Formula & Space group & Case & Functional & Remark & Result \\
\hline
Pt6Ga8Ge & R-3 & (0001) surface, 10.5 Å film & r²SCAN+SOC & - & theoretical band gap 0.00 eV \\
rock-salt SnSe & Fm$\bar{3}$m & rhodium incorporated on the tin sublattice (RhSn), 1-in-27 replacement & HSE06 & doubtful & net spin moment of the cell 3 μB; largest spin moment on one atom 1.485 μB \\
Zr3Ni4Si2 & P-62m & (10-10) surface, 10.9 Å film & HSE06 & - & density of states within about 0.2 eV of the Fermi level 0.611 states/eV per atom \\
Ag$_{2}$MoBr$_{6}$ & R$\bar{3}$ & - & r²SCAN+rVV10 & - & theoretical band gap 0.00 eV \\
YAsS$_{4}$ & P$\bar{1}$ & - & r²SCAN+D3(BJ) & doubtful & hole mass (harmonic mean over directions) 1.535 m_e \\
SmTlTe$_{2}$ & R$\bar{3}$m & (11$\bar{2}$0)-oriented surface, film 4.5 angstroms in thickness & PBEsol & - & work function 4.80 eV \\
MoPd$_{6}$Zn & P4/mmm & - & BEEF-vdW & - & volume 15.4 Å³ per atom \\
Ca$_{2}$Zn$_{3}$In & Cm & silver incorporated on the indium sublattice (AgIn), 1-in-4 replacement & PET-MAD-S 1.6 (machine-learned potential) & - & substitution energy 0.44 eV \\
TiSn2Pt2Se10 & P3m1 & neutral Sn vacancy (site 1 of 2), 45-atom cell, from the pure elements & rVV10 & - & formation energy 2.20 eV \\
MgRuCoSi & F$\bar{4}$3m & (110)-oriented surface, film 6.2 angstroms in thickness & r²SCAN+rVV10 & - & density of states within about 0.2 eV of the Fermi level 0.797 states/eV per atom \\
ScTi$_{4}$In$_{5}$ & P4/mmm & - & r2SCAN & - & formation energy -0.31 eV per atom \\
BaHBrCl & Pm & - & r2SCAN & doubtful & electron effective mass 0.60 electron masses \\
CaCoGa$_{4}$ & Cmcm & - & WC & - & density of states within about 0.4 eV of the Fermi level 0.516 states/eV per atom \\
In$_{5}$Ga$_{3}$As$_{8}$ & Pm & tellurium incorporated on the arsenic sublattice (TeAs) (site 4 of 8), 1-in-16 replacement & r2SCAN & - & lattice constant a 7.364 Å; lattice constant b 4.247 Å; lattice constant c 13.98 Å; mean distance from the doped site to its 4 nearest neighbours 2.852 Å; change in volume per atom 2.566 % \\
RuI$_{3}$ & - & 2D form & r2SCAN & doubtful & work function 5.30 eV \\
monoclinic LaTaO$_{4}$ & P2$_{1}$/c & niobium incorporated on the tantalum sublattice (NbTa), 1-in-4 replacement & HSE06 & - & theoretical widest gap near the Fermi level 4.724 eV; theoretical gap between filled and empty levels 4.724 eV \\
Ca$_{3}$InO & Pm$\bar{3}$m & - & r²SCAN+D3(BJ) & - & density of states within about 0.4 eV of the Fermi level 0.513 states/eV per atom \\
MgCd$_{4}$S$_{3}$Se$_{2}$ & P1 & neutral cadmium vacancy (VCd) (site 3 of 4), 30-atom supercell & PBEsol & doubtful: the moment doesn't fit the electron count, so bands are partly filled on this k-mesh & net spin moment of the cell 0.916 μB; largest spin moment on one atom 0.223 μB \\
Au4In3Sb3 & P3m1 & - & BEEF-vdW & doubtful: it includes the strain energy of another functional's geometry & formation energy -0.02 eV per atom \\
Cu$_{2}$ZnSnS$_{4}$ & I$\bar{4}$2m & calcium incorporated on the zinc sublattice (CaZn), 1-in-4 replacement & MS-B86bl & doubtful: it includes the strain energy of another functional's geometry & substitution energy -1.91 eV \\
In$_{2}$GaAl$_{2}$As$_{5}$ & Imm2 & (010)-oriented surface, film 4.1 angstroms in thickness & HISS+SOC & - & theoretical smallest direct gap 2.468 eV \\
beta-indium monoselenide & - & Re dopant on a Se site, 25% Re-doped & LDA & - & theoretical gap between filled and empty levels 0.000 eV \\
HfTiSi2O8 & Cm & neutral O vacancy (site 3 of 8), 36-atom cell & HSE06 & doubtful & theoretical widest gap near the Fermi level 2.041 eV \\
SrV$_{3}$O$_{7}$ & Pmmn & gold incorporated on the vanadium sublattice (Au$_{V}$) (10-fold site), 16.7% Au-doped & PBEsol & - & net spin moment of the cell 2 μB; largest spin moment on one atom 0.622 μB \\
Ca$_{3}$RhSn$_{3}$ & C2/m & (110)-oriented surface, film 8.4 angstroms in thickness & rVV10 & - & density of states within about 0.2 eV of the Fermi level 0.461 states/eV per atom \\
Sc5Si2Sb & Fmmm & - & r2SCAN & - & density of states within about 0.4 eV of the Fermi level 1.098 states/eV per atom \\
Sr$_{3}$Cu$_{2}$O$_{5}$ & Immm & - & PBEsol & - & density of states within about 0.4 eV of the Fermi level 0.193 states/eV per atom \\
Sr4Zn2As2BiSb & Cm & - & r2SCAN & - & formation energy -1.05 eV per atom \\
Ag7Sn & Fm-3m & Pb substituting for Sn, 1 in 4 & r²SCAN+SOC & doubtful & density of states within about 0.4 eV of the Fermi level 0.287 states/eV per atom \\
RhCo2Ni & P3m1 & (11-20) surface, 7.7 Å film & PBEsol & - & density of states within about 0.2 eV of the Fermi level 1.333 states/eV per atom; spin polarisation near the Fermi level -52.78 %; largest spin moment on one atom 1.983 μB \\
ScTi$_{2}$N$_{2}$ & Immm & (100)-oriented surface, film 9.3 angstroms in thickness & LDA & - & work function 3.36 eV \\
Ga$_{7}$P$_{2}$As$_{4}$Sb & R3m & lead incorporated on the gallium sublattice (PbGa) (site 3 of 7), 1-in-21 replacement & r²SCAN+rVV10 & doubtful & net spin moment of the cell 0.349 μB; largest spin moment on one atom 0.058 μB \\